Computed values

Calculations on the reaction H2O(g) → O(surface) + H2(g) on bare Al(110) following oxygen adsorption, 1.1 × 10¹⁴ cm⁻² O added (0.90 nm² cell) with r2SCAN+rVV10 (remark: this method missed its lab check) yield an average reaction energy from zero to this coverage of -1.77 eV.
Calculations on the reaction 1/2 Cl2(g) → Cl(surface) on Cl adsorbed on clean TiN(100), coverage 1.4 nm⁻² (0.71 nm² cell) with r2SCAN+rVV10 (remark: not checked against measurements) yield an average reaction energy from zero to this coverage of -2.85 eV.
With HSE06//r2SCAN+rVV10, we obtain for the reaction 1/2 H2(g) → H(surface) on Si(111) slab with H surface coverage of 1.3 atoms per square nanometre, built from the bare (2×2) surface with adatoms and rest atoms (1.53 nm² cell) (remark: r2SCAN+rVV10 missed its lab check on metals) an average reaction energy from zero to this coverage of -0.99 eV.
Calculations on the reaction 1/2 Cl2(g) → Cl(surface) on bare Cu(100) following chlorine adsorption, 11.8 × 10¹⁴ cm⁻² Cl added (1.01 nm² cell) with RPBE//r2SCAN+rVV10 (remark: r2SCAN+rVV10 missed its lab check; a rebuilt layer, which a real surface needn't reach) yield an average reaction energy from zero to this coverage of -1.22 eV and an average reaction energy from 7.9 per nm² to this coverage of -0.59 eV.
Calculations on the reaction H2S(g) → S(surface) + H2(g) on initially bare Ir(111), after adsorbing 1.3 S per nm² (0.76 nm² cell) with RPBE//r2SCAN+rVV10 (remark: r2SCAN+rVV10 missed its lab check) yield an average reaction energy from zero to this coverage of -1.81 eV.
With RPBE//r2SCAN+rVV10, we obtain for the reaction N(surface) + 3/2 F2(g) → 3 F(surface) + 1/2 N2(g) on rearranged form of bare β-Si3N4(0001), after replacing 1.3 N per nm² by 3 F each (1.50 nm² cell) (remark: not checked against measurements; a rebuilt layer, which a real surface needn't reach; its edge-sharing tetrahedra may be unusually reactive) an average reaction energy from zero to this coverage of -15.00 eV.
Calculations on the reaction 1/2 Br2(g) → Br(surface) on initially bare Au(100), after adsorbing 3.0 Br per nm² (1.34 nm² cell) with r2SCAN+rVV10 (remark: this method missed its lab check) yield an average reaction energy from zero to this coverage of -1.57 eV and an average reaction energy from 0.7 per nm² to this coverage of -1.58 eV.
Calculations on the reaction 1/2 I2(g) → I(surface) on I adsorbed on clean RuAl(110), coverage 4.0 nm⁻² (1.00 nm² cell) with r2SCAN+rVV10 (remark: this method missed its lab check; r2SCAN+rVV10's magnetism here may be an artefact) yield an average reaction energy from zero to this coverage of -2.37 eV and an average reaction energy from 1.0 per nm² to this coverage of -2.39 eV.
With rev-vdW-DF2//r2SCAN+rVV10, we obtain for the reaction Cl(g) → Cl(surface) on bare W(110) following chlorine adsorption, 14.2 × 10¹⁴ cm⁻² Cl added (0.85 nm² cell) (remark: r2SCAN+rVV10 missed its lab check; a rebuilt layer, which a real surface needn't reach) an average reaction energy from zero to this coverage of -3.39 eV.
Calculations on the reaction HF(g) → HF(surface, split or whole) on HF-treated amorphous HfO2 (bare before treatment, 5.0 HF/nm² adsorbed) (1.20 nm² cell) with RPBE//r2SCAN+rVV10 (remark: not checked against measurements; a rebuilt layer, which a real surface needn't reach; one patch of a glass that a learned potential made) yield an average reaction energy from zero to this coverage of -1.23 eV and an average reaction energy from 2.5 per nm² to this coverage of -0.89 eV.
With HSE06//r2SCAN+rVV10, we obtain for the reaction H(surface) + HF(g) → F(surface) + H2(g) on 4H-SiC(0001), with one H on each top Si atom, after replacing 12.2 H per nm² by F (0.98 nm² cell) (remark: r2SCAN+rVV10 missed its lab check on metals; a rebuilt layer, which a real surface needn't reach; on the hexagonally stacked one of this polytype's two terraces) an average reaction energy from zero to this coverage of -1.11 eV and an average reaction energy from 9.2 per nm² to this coverage of -1.04 eV.
With RPBE//r2SCAN+rVV10, we obtain for the reaction H(surface) + HF(g) → F(surface) + H2(g) on Si0.5Ge0.5(100)-(2×1), with one H on each dimer atom, after replacing 3.3 H per nm² by F (1.23 nm² cell) (remark: r2SCAN+rVV10 missed its lab check on metals; one random arrangement of the alloy) an average reaction energy from zero to this coverage of -0.86 eV and an average reaction energy from 1.6 per nm² to this coverage of -0.86 eV.
Calculations on the reaction HCl(g) → HCl(surface, split or whole) on HCl-treated amorphous InGaZnO4 (bare before treatment, 1.7 HCl/nm² adsorbed) (1.16 nm² cell) with HSE06//r2SCAN+rVV10 (remark: not checked against measurements; a rebuilt layer, which a real surface needn't reach; one patch of a glass that a learned potential made) yield an average reaction energy from zero to this coverage of -2.20 eV and an average reaction energy from 0.9 per nm² to this coverage of -2.04 eV.
Calculations on the reaction HF(g) → HF(surface, split or whole) on rearranged form of fluorinated monoclinic ZrO2(-111), with F, after adsorbing 0.8 HF per nm² (1.33 nm² cell) with r2SCAN+rVV10 (remark: not checked against measurements; a rebuilt layer, which a real surface needn't reach) yield an average reaction energy from zero to this coverage of -1.19 eV.
Calculations on the reaction OH(surface) + 1/2 Br2(g) → Br(surface) + 1/2 O2(g) + 1/2 H2(g) on hydroxylated anatase TiO2(001), with 4.7 terminal OH per nm², after replacing 0.8 OH per nm² by Br (1.28 nm² cell) with rev-vdW-DF2//r2SCAN+rVV10 (remark: not checked against measurements; a rebuilt layer, which a real surface needn't reach) yield an average reaction energy from zero to this coverage of 1.90 eV.
With HSE06//r2SCAN+rVV10, we obtain for the reaction O(surface) + H2S(g) → S(surface) + H2O(g) on rearranged form of bare β-Ga2O3(010), after replacing 7.3 O per nm² by S (1.37 nm² cell) (remark: not checked against measurements; a rebuilt layer, which a real surface needn't reach) an average reaction energy from zero to this coverage of -0.81 eV and an average reaction energy from 5.1 per nm² to this coverage of -0.39 eV.
Calculations on the reaction O(g) → O(surface) on bare Pt(111) following oxygen adsorption, 1.2 × 10¹⁴ cm⁻² O added (0.80 nm² cell) with rev-vdW-DF2//r2SCAN+rVV10 (remark: r2SCAN+rVV10 missed its lab check; r2SCAN+rVV10's magnetism here may be an artefact) yield an average reaction energy from zero to this coverage of -4.38 eV.
With r2SCAN+rVV10, we obtain for the reaction OH(surface) + HCl(g) → Cl(surface) + H2O(g) on α-cristobalite SiO2(101) featuring 4.9 non-geminal silanols per nm², after Cl-for-OH exchange of 3.7 per nm² (1.63 nm² cell) (remark: not checked against measurements) an average reaction energy from zero to this coverage of 0.19 eV and an average reaction energy from 2.5 per nm² to this coverage of 0.20 eV.
Calculations on the reaction 1/2 H2(g) → H(surface) on initially unpassivated, dimerized diamond (100) in the symmetric (2×1) structure, after adsorbing 23.7 hydrogen atoms per nm² (1.01 nm² cell) with r2SCAN+rVV10 (remark: this method missed its lab check on metals; a rebuilt layer, which a real surface needn't reach; r2SCAN+rVV10's magnetism here may be an artefact) yield an average reaction energy from zero to this coverage of -1.35 eV and an average reaction energy from 19.8 per nm² to this coverage of -0.21 eV.
With RPBE//r2SCAN+rVV10, we obtain for the reaction HF(g) → HF(surface, split or whole) on fluorinated wurtzite-phase ZnO(10-10) in a rearranged configuration with surface fluorine, at an adsorbed HF loading of 0.7/nm² (1.34 nm² cell) (remark: not checked against measurements; a rebuilt layer, which a real surface needn't reach) an average reaction energy from zero to this coverage of -0.53 eV.
Calculations on the reaction NH2(surface) + 1/2 F2(g) → F(surface) + 1/2 N2(g) + H2(g) on AlN(0001), with NH2 on three in four of the top Al atoms and NH3 on the rest, after replacing 6.0 NH2 per nm² by F (1.00 nm² cell) with rev-vdW-DF2//r2SCAN+rVV10 (remark: not checked against measurements; the polar slab has an unscreened field) yield an average reaction energy from zero to this coverage of -3.35 eV.
Calculations on the reaction HCl(g) → HCl(surface, split or whole) on HCl-treated amorphous Al2O3 (bare before treatment, 0.9 HCl/nm² adsorbed) (1.11 nm² cell) with (RPA+rSE)@PBEsol//r2SCAN+rVV10 (remark: not checked against measurements; a rebuilt layer, which a real surface needn't reach; one patch of a glass that a learned potential made) yield an average reaction energy from zero to this coverage of -2.42 eV.
With r2SCAN+rVV10, we obtain for the reaction N(g) → N(surface) on bare Ni(100) following nitrogen adsorption, 16.7 × 10¹⁴ cm⁻² N added (0.96 nm² cell) (remark: this method missed its lab check; a rebuilt layer, which a real surface needn't reach; its electronic state is in doubt) an average reaction energy from zero to this coverage of -5.12 eV.
Calculations on the reaction F(g) → F(surface) on initially bare NiSi(010), in the setting Pnma, whose b is the shortest axis, after adsorbing 7.1 F per nm² (1.13 nm² cell) with RPBE//r2SCAN+rVV10 (remark: not checked against measurements; a rebuilt layer, which a real surface needn't reach; the starting surface has a lower form) yield an average reaction energy from zero to this coverage of -4.80 eV.
Calculations on the reaction HCl(g) → HCl(surface, split or whole) on initially bare GaN(10-10) surface at HCl coverage of 4.1 nm⁻² (0.99 nm² cell) with RPA@PBEsol//r2SCAN+rVV10 (remark: not checked against measurements) yield an average reaction energy from zero to this coverage of -3.05 eV.
With rev-vdW-DF2//r2SCAN+rVV10, we obtain for the reaction 1/2 N2(g) → N(surface) on initially bare NiAl(110), after adsorbing 1.1 N per nm² (0.92 nm² cell) (remark: r2SCAN+rVV10 missed its lab check) an average reaction energy from zero to this coverage of -0.37 eV.